{"compound": "monoclinic LuS2", "space_group": "P21/c, #14", "method": "HSE06", "theoretical least direct gap [eV]": 2.24}
{"compound": "rhombohedral AlGeSe", "space_group": "R-3m, #166", "method": "r²SCAN+D4", "bulk modulus [GPa]": 35}
{"compound": "trigonal Ba4Pb3Ti4Nb4O24", "space_group": "P-3m1, #164", "method": "r2SCAN", "volume [Å³ per atom]": 13.5}
{"compound": "orthorhombic Bi2MoO6", "space_group": "Aea2, #41", "system": "(110) face", "method": "r2SCAN", "surface energy [J/m²]": 0.57}
{"compound": "tetragonal V2Mn5Co2Al3", "space_group": "I-4m2, #119", "system": "(100) face", "method": "r2SCAN", "work function [eV]": 4.70}
{"compound": "monoclinic SrLaMgTaO6", "space_group": "Pc, #7", "method": "HSE06", "formation energy [eV per atom]": -3.22}
{"compound": "L12 CoNi3", "method": "PBEsol", "phonon-limited resistivity at 300 K along the best direction [μΩ cm]": 1.92, "mean spin polarisation of a current that phonons alone scatter [%]": 89, "size of the mean spin polarisation of a current that phonons alone scatter [%]": 89, "largest spin polarisation along any direction of a current that phonons alone scatter [%]": 89}
{"compound": "triclinic Cu6Cr3RhMo4O24", "space_group": "P1, #1", "method": "r2SCAN", "density [g/cm³]": 5.60, "energy above competing phases [meV/atom]": 96, "cohesive energy [eV/atom]": 5.00}
{"compound": "rhombohedral Y2Cu3Zn8Ga6", "space_group": "R-3m, #166", "method": "PBEsol", "magnetic moment [μB per atom]": 0.00}
{"compound": "orthorhombic GeSe", "space_group": "Cmc21, #36", "method": "DD-r²SCANH with spin-orbit coupling", "theoretical band gap [eV]": 0.97, "lab value": "GeSe (orthorhombic, Pnma): band gap = 1.1 eV (indirect)"}
{"compound": "Ca6La6ScGa12Hf6SbO48", "space_group": "R-3", "system": "(11-20) surface", "method": "r2SCAN", "surface energy [J/m²]": 1.44}
{"compound": "Nd2SiO5", "space_group": "P21/c", "method": "r2SCAN", "bulk modulus [GPa]": 114}
{"compound": "monoclinic Rb2NaTlZn6O8", "space_group": "P21, #4", "system": "temperature: 300", "method": "Boltzmann equation in PET-MAD, on a structure that the potential relaxed and DFT didn't", "share of the lattice thermal conductivity that is tunnelling between modes at 300 K by the Boltzmann equation in a learned potential [%]": 39.67, "share of the heat-carrying phonons' scattering that is by four-phonon collisions at 300 K by the Boltzmann equation in a learned potential [%]": 8.4, "free path beyond which half of the heat is carried at 300 K by the Boltzmann equation in a learned potential [nm]": 6.2, "lattice thermal conductivity along a at 300 K by the Boltzmann equation in a learned potential [W/(m K)]": 0.82, "lattice thermal conductivity along b at 300 K by the Boltzmann equation in a learned potential [W/(m K)]": 1.03, "lattice thermal conductivity along c at 300 K by the Boltzmann equation in a learned potential [W/(m K)]": 1.29}
{"compound": "triclinic ZrTi2O6", "space_group": "P1, #1", "method": "r²SCAN+rVV10", "theoretical band gap [eV]": 3.14}
{"compound": "rhombohedral KNaIn2O4", "space_group": "R-3m, #166", "method": "HSE06", "theoretical band gap [eV]": 3.69}
{"compound": "trigonal Zn3Si4H4Br6", "space_group": "P-3m1, #164", "method": "r²SCAN+rVV10", "theoretical Kane energy of the transition across the least direct gap [eV]": 0.02}
{"compound": "Tl3Au5S4", "space_group": "R-3m", "system": "(10-11) surface", "method": "r2SCAN", "remark": "may be polar", "surface energy [J/m²]": 0.31}
{"compound": "Be2GeO4", "space_group": "R-3", "system": "temperature: 300", "method": "Boltzmann equation in PET-MAD, on a structure that the potential relaxed and DFT didn't", "share of the lattice thermal conductivity that is tunnelling between modes at 300 K by the Boltzmann equation in a learned potential [%]": 1.78, "share of the heat-carrying phonons' scattering that is by four-phonon collisions at 300 K by the Boltzmann equation in a learned potential [%]": 2.9, "free path beyond which half of the heat is carried at 300 K by the Boltzmann equation in a learned potential [nm]": 237.4, "lattice thermal conductivity along a at 300 K by the Boltzmann equation in a learned potential [W/(m K)]": 25.86, "lattice thermal conductivity along b at 300 K by the Boltzmann equation in a learned potential [W/(m K)]": 25.86, "lattice thermal conductivity along c at 300 K by the Boltzmann equation in a learned potential [W/(m K)]": 39.77}
{"compound": "cubic V6IrSi", "space_group": "Pm-3, #200", "method": "r2SCAN", "resistivity at 300 K of a square wire 8 nm wide in r2SCAN [μΩ cm]": 104.0}
{"compound": "Ni3Be4Si2", "space_group": "R3m", "method": "r2SCAN", "resistivity at 300 K of a square wire 8 nm wide in r2SCAN [μΩ cm]": 18.9}
{"compound": "Fe8Al18Si5", "space_group": "R-3", "method": "r2SCAN", "shear modulus [GPa]": 78, "Young's modulus [GPa]": 198}
{"compound": "orthorhombic Mg2VO3", "space_group": "Fddd, #70", "method": "r²SCAN+U", "remark": "without scattering by spins", "lattice thermal conductivity along a at 300 K by the Boltzmann equation in r2SCAN+U [W/(m K)]": 26.74, "lattice thermal conductivity along b at 300 K by the Boltzmann equation in r2SCAN+U [W/(m K)]": 24.77, "lattice thermal conductivity along c at 300 K by the Boltzmann equation in r2SCAN+U [W/(m K)]": 20.24, "lattice thermal conductivity in its best direction at 300 K by the Boltzmann equation in r2SCAN+U [W/(m K)]": 26.74, "mean lattice thermal conductivity with one isotope of each element at 300 K by the Boltzmann equation in r2SCAN+U [W/(m K)]": 24.56}
{"compound": "tetragonal RhVO4", "space_group": "I41md, #109", "method": "r2SCAN", "theoretical band gap [eV]": 0.35}
{"compound": "Ag6O8(SO4)", "space_group": "F-43m", "method": "r2SCAN", "formation energy [eV per atom]": -0.27}
{"compound": "cubic LiZn2Sb", "space_group": "Fm-3m, #225", "method": "r2SCAN", "volume [Å³ per atom]": 19.1}
{"compound": "rhombohedral Sr2Y2N3", "space_group": "R-3m, #166", "system": "spin-orbit: if heavy", "method": "r2SCAN", "phonon-limited resistivity at 300 K along the best direction [μΩ cm]": 4.34, "ratio of the highest to the lowest resistivity by direction": 258.01, "phonon-limited resistivity at 77 K by Ziman's formula in r2SCAN, with any correction for spin-orbit coupling [μΩ cm]": 0.69, "rise of the phonon-limited resistivity with temperature at 300 K in r2SCAN, with any correction for spin-orbit coupling [% per K]": 0.412, "Drude lifetime of the electrons at 300 K in r2SCAN, with any correction for spin-orbit coupling [fs]": 181.9, "plasma energy in r2SCAN, with any correction for spin-orbit coupling [eV]": 2.04}
{"compound": "Na3IrB", "space_group": "P4/nmm", "method": "r2SCAN", "width of the hyperbolic range of photon energy [eV]": 0.00, "chroma C*": 18, "lightness L*": 78, "redness a*": 4, "yellowness b*": 17, "least plasma energy over polarisations [eV]": 1.85}
{"compound": "tetragonal ZnGa3Al2As6", "space_group": "P-4m2, #115", "system": "(116) face", "method": "r2SCAN", "surface energy [J/m²]": 0.74}
{"compound": "1T-Nb2CS2", "method": "r2SCAN", "ratio of the second-greatest to the greatest of the three principal plasma energies": 1, "share of sunlight that a flat surface absorbs [%]": 53, "transmittance of daylight through a film 10 nm thick [%]": 40, "plasmonic quality −ε1/ε2 at 633 nm": 0.00, "reflectance at 633 nm [%]": 32, "contrast of the reflectance between polarisations at 633 nm [points]": 17}
{"compound": "rhombohedral K3Li4Lu7SnO16", "space_group": "R3m, #160", "method": "HSE06", "theoretical band gap [eV]": 4.32}
{"compound": "tetragonal Sn4S5", "space_group": "I4/m, #87", "method": "r²SCAN+rVV10, for the best-conducting or the mean polarisation", "energy of the lowest plasmon for the best-conducting or the mean polarisation [eV]": 1.26}
{"compound": "ThFe4Sb12", "space_group": "Im-3", "method": "PBEsol", "shear modulus [GPa]": 71, "Young's modulus [GPa]": 173}